Calculated properties

Task: estimate the TM result for Si₄TiZr₇ in No. 38 (remark: doubtful: it includes the strain energy of another functional's geometry).
Answer: E_mix (ref. Zr₂Si and Ti₂Si, both I4/mcm) 19.63 meV per atom